Simulation summary

Crystal, Symmetry, Case, Functional, Remark, Result
Nb2V2C3, "C2/m, No. 12", "Cr-on-vanadium substitution, 10% Cr", DFT (PBEsol), -, "near-Fermi-level density of states (DOS, window half-width ≈ 0.4 eV) 0.496 states/eV per atom"
InAl7P4As4, Pm, "Te substituting for P (site 2 of 4), 1 in 16", r2SCAN meta-GGA, -, lattice parameter along the a axis 6.937 angstrom; lattice parameter b 3.976 angstrom; c lattice constant 13.08 angstrom; average bond length at the dopant site (4 nearest neighbors) 2.688 angstrom; ΔV/V (per-atom volumes) 1.145 %
SnSe5, C2/m, "sheet, 2 layers", rVV10, -, computed energy gap 0.5 eV
Sr5Si2As, I4/mcm, -, HSE06 hybrid DFT, -, "near-Fermi-level density of states (DOS, window half-width ≈ 0.4 eV) 0.252 states/eV per atom"
Ca2FeReO6(010) surface, "P21/c, No. 14", 11.1 Å film, vdW-DF2, doubtful, magnetic moment 0.3 Bohr magnetons per atom
Co2AlSi2(10-10) surface, "P-3m1, No. 164", 10.1 Å film, r2SCAN meta-GGA, -, average nearest-neighbor distance ⟨dNN⟩ 2.261 angstrom; slab thickness between the outermost nuclei 8.883 angstrom; closest atom–atom distance 2.242 angstrom
ScTl2BiS4, P2/m, "Pb substituting for Bi, 1 in 4", mBEEF, -, computed maximum gap around the Fermi energy 1.143 eV; computed energy separation between the highest filled and lowest empty states 0.000 eV
Mg2AgInS4(010) surface, "Cm, No. 8", 4.1 Å film, r2SCAN meta-GGA, -, specific surface energy 0.5 J/m2
LaZn2GaGe(100) surface, "Imm2, No. 44", 8.5 Å film, SG4, -, work function Φ 3.9 eV
TiIrGe, "P-62c, No. 190", "neutral Ti monovacancy, 36-atom cell, from the pure elements", PET-MAD-S 1.6 (machine-learned potential), -, defect formation enthalpy ΔHf 3.6 eV
MnPt8, "I4/mmm, No. 139", "neutral Pt monovacancy (next to 1 Mn and 11 Pt), 27-atom cell, Pt-rich", DFT (PBEsol), doubtful, defect formation enthalpy ΔHf 1.5 eV
Ag4Zn8Ga, Pmm2, -, SG4, -, "near-Fermi-level density of states (DOS, window half-width ≈ 0.4 eV) 0.273 states/eV per atom"